First-principles data

1. GaAs, (Si(Ga)–V(Ga)) defect complex, charge 0, spin 1, about C1 symmetry, nucleus: As with 1 Si at 2.36 Å and 2 Ga at 2.46 to 2.48 Å, 3.9 Å from the atom with the most spin: HSE06 (remark: the ground state is unsure; rough, as it's sensitive to the k-mesh; the isotropic part lacks core polarization; in a test radical the isotropic part was over 25% off the all-electron value) principal ⁷⁵As hyperfine value (smallest in size) 48.9 MHz, principal ⁷⁵As hyperfine value (middle in size) 49.4 MHz, principal ⁷⁵As hyperfine value (largest in size) 73.8 MHz